Calculated properties

an N vacancy near the interface of Al2O3 on Al0.25Ga0.75N(0001), 6.1 Å into the Al0.25Ga0.75N from interface 2, the N face, (000-1), of Al0.25Ga0.75N against Al2O3, at a site bonded to 4 Ga by HSE06 (remark: one site in one model; a metastable level; this method missed its lab check; includes rebonding) → Franck–Condon (vertical) charge transition level, +1 → 0, above the Al₀.₂₅Ga₀.₇₅N valence band edge 4.27 eV, E_relax after vertical transition (+1 → 0) 0.87 eV, Franck–Condon (vertical) charge transition level, 0 → +1, above the Al₀.₂₅Ga₀.₇₅N valence band edge 2.38 eV, E_relax after vertical transition (0 → +1) 1.02 eV, configuration-coordinate difference ΔQ between the +1 and 0 charge states 7.2 amu^½ Å